Calculated properties

According to DD-PBE0 on HSE06 geometries, Al at the Hf position complexed with Ti at the Hf position (AlHf–TiHf) in polar orthorhombic hafnium oxide (Pca21, no. 29) (charge 0, spin 1/2, about C1 symmetry, nucleus: Hf with 7 O at 2.05 to 2.29 Å, 3.57 Å from the atom with the most spin) (remark: a lower, rearranged state exists; the electron may be partly the host's own) has a Voronoi spin population of the atom of 0.000 electrons.